Within LAK on r2SCAN geometries, an O atom (bonded to 1 In and 3 Zn; 3.15 Å from the defect) at an O vacancy holding one H (charge +1; as H on metal; the missing O was bonded to 4 Zn; nearest metals Zn at 1.9 Å, Zn at 2.0 Å, Zn at 2.0 Å, Zn at 2.6 Å and In at 3.0 Å) in indium zinc oxide (amorphous, 1 In per 5 Zn) (remark: such values missed their lab check; a learned potential made the glass) is found to have a ¹⁷O quadrupole coupling C_Q (eQV_zz/h) of 2.17 MHz.
Within HSE06, Cu at an interstitial site (Cu_i) in alpha-aluminium oxide in R-3c, no. 167 (μ_tot(q = +1) = 0 μB, μ_tot(q = 0) = 1 μB) (remark: one charge is never the lowest (negative U); such energies were too low in their lab check) is found to have a vertical photoionisation energy for electron release from charge state 0 of 2.38 eV and a vertical transition energy for radiative hole capture, initial charge state 0 of 5.74 eV.
Within r2SCAN+rVV10 with HSE06 band edges, vanadium on the Bi site in rhombohedral bismuth(III) telluride in R-3m, no. 166 (remark: this method missed its lab check on levels) is found to have a no-phonon line energy for electron trapping by the defect in charge state 0 of 0.53 eV, a structural relaxation energy after a defect of charge 0 captures an electron of 0.13 eV, an average phonon energy for electron capture in charge state 0 of 12 meV, a Huang–Rhys factor S (lower bound, electron capture, q = 0) of 10.8, a classical nonradiative multiphonon (NMP) barrier for electron capture in charge state 0 of 0.30 eV and an emission linewidth at room temperature for electron capture by the 0 charge state of 0.20 eV.
Within transition-state theory with Eckart tunneling on ωB97M-V//ωB97X-D3(BJ), the gas-phase protolysis Nb(CH3O)5 + N2H4 → Nb(NH2NH)(CH3O)4 + CH3OH (remark: this method missed its lab check on rates) is found to have a log₁₀ reaction probability per collision (100 °C, high-pressure limit) of -8.1, a log₁₀ reaction probability per collision (200 °C, high-pressure limit) of -7.6, a log₁₀ reaction probability per collision (300 °C, high-pressure limit) of -7.3 and a log₁₀ reaction probability per collision (400 °C, high-pressure limit) of -7.0.
Within B3LYP-D4/C-PCM, IM2 in H2O-driven scission of the Si–Ge bond of the SiGe model cluster Si(OH)3–Ge(SiH3)3 in water (3 further explicit waters, in pure water, associative path; at this point: with the bond broken and a new group on the center) is found to have an interatomic distance r(Si-Ge) for the bond to the departing group of 4.339 Å.
the reaction HfH(cyclo[CCHCHCHCH])(NH)* → Hf(cyclo[CCHCHCHCH])(NH)* + H* on Hf/N-terminated HfN(100) was studied in harmonic transition-state theory on rev-vdW-DF2 (remark: this method missed its lab check on barriers), where its log10 of the forward rate constant in s⁻¹ at 200 °C equals -0.2, its log10 of the forward rate constant in s⁻¹ at 300 °C equals 2.2, its log10 of the forward rate constant in s⁻¹ at 400 °C equals 3.9 and its log10 of the backward rate constant in site⁻¹ s⁻¹ at 300 °C and unit coverages equals 9.8.
The reaction Ru(dmbd)(CO)3 → Ru(dmbd)(CO)2* + CO (neutral ligand's displacement; dmbd = 2,3-dimethylbutadiene) on m-HfO2(-111) surface with mixed hydroxylation, 2.3 bridging and 2.3 terminal OH per nm² (surface supercell of 1.31 nm²) was studied in ωB97M-V//r2SCAN+rVV10 (remark: not checked against measurements; the barrier may be largely the molecule's release from another site), where its activation energy from the adsorbed state equals 1.66 eV, its E_TS relative to separated reactants equals 0.55 eV, its reverse reaction barrier relative to the adsorbed product state equals 0.65 eV and its E_a,overall incl. desorption (largest energy increase from any state to a later one) equals 1.66 eV.
Within HSE06-D3(BJ)//r2SCAN+rVV10, the reaction I* + H* → HI(g) (recombinative desorption) at an adatom and the nearest rest atom (Ge-I and Ge-H) on otherwise clean Si(111)-2×2 with adatoms (1.54 nm² cell) (remark: not checked against measurements) is found to have a reaction energy to the separated products of 2.08 eV.